Calculations on KB3S5 in P1 with r2SCAN+rVV10 yield an enthalpy of formation of -0.74 eV atom⁻¹.

With r²SCAN, we obtain for Zr2Nb2In in I4/mmm an enthalpy of formation of -0.18 eV atom⁻¹.

With r²SCAN, we obtain for Zr4O5N2 in Fmm2 an enthalpy of formation of -3.10 eV atom⁻¹.

Calculations on LiZr3N4 in Pm-3m with r²SCAN yield an enthalpy of formation of -1.74 eV atom⁻¹.

With r²SCAN, we obtain for RhVO4 in P43 an enthalpy of formation of -1.85 eV atom⁻¹.

Calculations on Zr3N12Te4 in P4/nbm (spin polarisation off) with r²SCAN yield an enthalpy of formation of 0.14 eV atom⁻¹.

With r2SCAN+rVV10, we obtain for Mg3ZnSb4 in P21 an enthalpy of formation of -0.28 eV atom⁻¹.

Calculations on MgMnVF6 in P42nm with r2SCAN+U yield an enthalpy of formation of -3.26 eV atom⁻¹.

Calculations on Ta2WRe in Fm-3m with r²SCAN yield an enthalpy of formation of -0.32 eV atom⁻¹.

With r2SCAN+rVV10, we obtain for InGaN2 in Pna21 an enthalpy of formation of -0.42 eV atom⁻¹.

Calculations on TiAl5 in Cmmm with r²SCAN yield an enthalpy of formation of -0.21 eV atom⁻¹.

Calculations on Ba7Bi6InO21 in R-3 with r²SCAN yield an enthalpy of formation of -2.02 eV atom⁻¹.